Calculated properties

MgZn3O4 (Cm), (10-1) surface, ending in Zn2O2 over MgZnO2, from the bulk band edges by r2SCAN => electron affinity (EA) 4.56 eV